First-principles data

Crystal  Symmetry  System  Theory  Result  experiment
tetragonal NbP (niobium monophosphide)  I4$_{1}$md  +1% biaxial strain parallel to (100)  PBEsol  lattice parameter c 11.40 Å; mass per unit volume 6.547 g/cm^3; mean NN distance 2.527 Å; distance from niobium to the closest atom in its first coordination shell 2.524 Å; distance from Nb to its farthest first-shell neighbor 2.532 Å; ε$_{zz}$ (z normal to the (100) plane) -0.861 %  unstrained NbP (NbAs type, I41md): a = 3.33, c = 11.38 Å; unstrained NbP (β, I41md): density = 6.54 g/cm³ (X-ray)
InTe  -  sheet  PBE  mean NN distance 2.854 Å; vertical distance between the top and bottom atoms 5.594 Å; lattice parameter a 4.383 Å; average distance from the Te site to its 3 nearest neighbors 2.885 Å  -
CoCu  P-6m2  -  r²SCAN  electronic density of states near the Fermi level (within about 0.2 eV) 0.581 states/eV per atom; average electron speed at the Fermi level 4.892 10⁵ m/s; spin polarisation near the Fermi level -53.82 %; highest spin moment of any atom 1.976 μ_B  -
MnSi  P213  on the lattice of MnGe  r²SCAN+rVV10  magnetic moment 1.1 μB/atom  unstrained MnSi (P213): saturation moment per atom = 0.2 μB (below Curie temperature)